DFT results

Task: estimate the PBE result for NiPt7GeSi7 in Pm.
Answer: volume 15.2 Å³/atom